CsSiTe2 (P42/nmc)
functional: DFT (r2SCAN)
volume per atom: 44.5 A^3/atom